Computed values

formula	symmetry	case	functional	remark	result	lab value
PdNiCu$_{4}$(1 0 1)	P4/mmm	t$_{film}$ = 10.2 Å	HSE06 hybrid DFT	-	near-Fermi-level density of states (DOS, window half-width ≈ 0.2 eV) 0.306 states/eV per atom	-
Sn2S3Se	P3m1	neutral Se vacancy, 24-atom cell	r2SCAN+D3(BJ)	-	computed widest band gap in the vicinity of the Fermi level 0.416 eV; computed HOMO-LUMO energy gap ΔE$_{HL}$ 0.416 eV	-
Ti$_{5}$Al$_{2}$CN$_{2}$	R$\bar{3}$m	Bi dopant on a Ti site (next to 6 N), 1 out of 20	HSE06 hybrid DFT	doubtful: it includes the strain energy of another functional's geometry	ΔE$_{sub}$ 10.32 eV	-
In$_{2}$GaN$_{3}$(10$\bar{1}$0)	P$\bar{3}$m1	t$_{film}$ = 11.0 Å	r2SCAN meta-GGA	-	mean nearest-neighbour distance 2.146 Å; film thickness t from the outermost nuclear positions 10.25 Å; closest atom–atom distance 1.940 Å	-
NbV$_{3}$Te$_{8}$	R$\bar{3}$m	-	HSE06+D3(BJ)	-	computed band gap 0.00 eV	-
wurtzite zinc monosulfide	-	Sb dopant on a Zn site, 5.56% Sb doping	HSE06 hybrid DFT	-	computed widest band gap in the vicinity of the Fermi level 1.272 eV; total spin magnetic moment of the cell 1 μB; maximum site-projected spin moment 0.292 μB	undoped ZnS (2H, P63mc): band gap = 3.91 eV (2 K, gap at Gamma)
Cu$_{2}$SiTe$_{4}$	I$\bar{4}$2m	-	DFT (PBEsol)	-	near-Fermi-level density of states (DOS, window half-width ≈ 0.4 eV) 0.564 states/eV per atom	-
Sr4Cu4Bi3Sb	Imm2	-	DFT (PBEsol)	-	computed band gap 0.00 eV	-
Ba$_{4}$SrCa$_{2}$	R$\bar{3}$m	Ta dopant on a Ca site, 25% Ta doping	HSE12s	-	near-Fermi-level density of states (DOS, window half-width ≈ 0.4 eV) 1.301 states/eV per atom	-
SnSi$_{3}$C$_{2}$Ge$_{2}$	P3m1	Bi dopant on a Si site (next to 3 C and 1 Ge), 1 out of 12	DFT (PBEsol)	-	near-Fermi-level density of states (DOS, window half-width ≈ 0.4 eV) 0.123 states/eV per atom	-
Y$_{2}$ScGaN$_{4}$	C2/m	neutral Y on the Sc site, 32-atom supercell	DD-r2SCANH	-	computed widest band gap in the vicinity of the Fermi level 1.713 eV; computed HOMO-LUMO energy gap ΔE$_{HL}$ 1.713 eV	-
YFeB	P4/nmm	neutral vacancy on the Y sublattice, 24-atom simulation cell, with respect to the elemental phases	MACE-MPA-0 (machine-learned potential)	-	ΔE$_{f}$ 2.73 eV	-